Calculated properties

ωB97M-V/C-PCM//B3LYP-D4 predicts that Si–Si bond rupture in aqueous medium with HF2⁻ as the etching species (silicon represented by the cluster Si(SiH3)2(OH)–SiH3) (explicit solvation by 3 further H2O, 1 mol dm⁻³ etchant, by an associative mechanism) (remark: this method missed its lab check; the change with temperature is unreliable; rough, as its top isn't a saddle) has a common logarithm of the transition-state theory (TST) rate per bond per second in 1 molar etchant at 80 °C of 0.5.